Calculated properties

crystal & symmetry & method & remark & effective mass of electrons [m_0] \\
\hline
TiGaAl₃O₈ & Cm & DFT-LDA & doubtful & 1.95 \\
BiAl₂SbO₈ & Immm & HSE12 & - & 0.28 \\
CdMg₃O₄ & Pmm2 & rSCAN & - & 0.32 \\
CsRb3I8 & Cm & optPBE-vdW & doubtful & 0.44 \\
Cd₂Si₂P₃Bi & C2 & TASK & - & 0.24 \\
AlInSrSe₄ & P4/nbm & r2SCAN meta-GGA & - & 0.29 \\
IrNaTe₂ & R3m & r2SCAN meta-GGA & - & 0.24 \\
LiCsO & P4/nmm & HSE06 hybrid DFT & - & 0.60 \\
AlInCu₂S₄ & I4̄2m & mBEEF & - & 0.23 \\
ZnLiRbO₂ & P3m1 & DFT (PBEsol) & - & 0.28 \\
LaScCN2O2 & P3m1 & mBEEF & doubtful & 1.85 \\
Zn₄HgCdTe₆ & P3m1 & DFT-LDA & - & 0.05 \\